Task: estimate the r2SCAN result for RbLiO (#62).
Answer: theoretical density 3.56 g/cc, E_compound − E_competing phases 0 meV/atom and cohesive energy 3.24 eV/atom

Q: What does r2SCAN give for NaCu3S8 (#148)?
A: The theoretical density is 3.75 g/cc, the E_compound − E_competing phases is 67 meV/atom, the cohesive energy is 3.29 eV/atom and the N(EF) is 0.69 per eV per atom.